Calculated properties

r2SCAN+U run on NiIrO₄ in Cmmm finished: 3d-projected local density of states at the Fermi level per eV per nickel atom = 0.059, 5d-projected local density of states at the Fermi level per eV per iridium atom = 0.58, 2p-projected local density of states at the Fermi level per eV per oxygen atom = 0.21
r2SCAN meta-GGA run on DyMgAg in P-62m finished: 5d-projected local density of states at the Fermi level per eV per dysprosium atom = 1.34, 4d-projected local density of states at the Fermi level per eV per silver atom = 0.051